According to HSE06, a (010) slab of ordered Cd0.25Zn0.75S0.75Te0.25 (Cm, no. 8) (7.9 Å film) has a conduction band minimum below the vacuum level of 3.3 eV.
At the TM level, the neutral Ti vacancy (VTi) (next to 2 Au, 4 Nb and 2 Ti) in AuNb2Ti5 (I4/mmm, no. 139) (32-atom cell) shows a density of states within about 0.4 eV of the Fermi energy of 1.389 states/eV per atom.
According to HSE06, Al5GaN5As (Cm, no. 8) (remark: doubtful) has a calculated bandgap of 0.2 eV.
At the r2SCAN+SOC level, a neutral Pd vacancy in Zr3Pd2In (P4/mmm) (24-atom cell) shows a density of states within about 0.4 eV of the Fermi energy of 0.891 states/eV per atom.
At the PBEsol level, CaBiO2I (Cmcm) (remark: without LO-TO splitting) shows an ω_max(Γ) of 530 cm-1.
At the HSE06 level, MgMnNi2N (P4/mmm) shows a density of states within about 0.4 eV of the Fermi energy of 0.194 states/eV per atom, a spin polarisation in the vicinity of the Fermi level of -44.77 % and a maximum site-projected spin moment of 3.852 Bohr magnetons.
At the HSE06 level, P substituting for O (next to 2 Ir and 1 Mg) in MgIrO4 (Pnc2) (1 in 16) (remark: doubtful: the cells may be in different spin or electronic states, so their differences needn't come from the stated change) shows an energy of substitution of -0.1 eV.
According to r2SCAN, V3WRu2 (Cmmm) has a unit-cell parameter a of 4.262 angstrom, a cell parameter along the b axis of 12.78 angstrom, a c of 6.031 angstrom, a volumetric mass density of 10.90 g/cm^3, an average nearest-neighbor distance of 2.603 angstrom and a minimum interatomic distance of 2.594 angstrom.